Simulation summary

the gas-phase dissociative electron attachment e⁻ + 1,4-C6H4F2 → C6H4F (SMILES Fc1cc[c]cc1) + F⁻, parent molecule: 1,4-difluorobenzene / r2SCAN-D4//ωB97X-D3(BJ) (remark: not checked against measurements) / reaction threshold energy from thermochemistry at 0 K 2.01 eV
Si–N bond cleavage by aqueous HF₂⁻ in the silicon nitride cluster model Si(NHSiH₃)₃-NH₂, 3 further explicit waters, etchant at 1 mol/L, associative path / DLPNO-CCSD(T)/CBS//B3LYP-D4 plus ωB97M-V/SMD solvation (remark: this method missed its lab check) / G(reactant complex) − G(separated reactants) at 25 °C 23.8 kJ mol⁻¹ / Gibbs free energy of the first transition state (Si-F bond formation) relative to the separated reactants at 25 °C 43.4 kJ mol⁻¹ / G(adduct intermediate) − G(separated reactants) at 25 °C -32.2 kJ mol⁻¹ / ΔG_TS2 relative to the free reactants (Si-N breaking, T = 25 °C) -3.7 kJ mol⁻¹ / Gibbs free energy of the product complex relative to the separated reactants at 25 °C -52.3 kJ mol⁻¹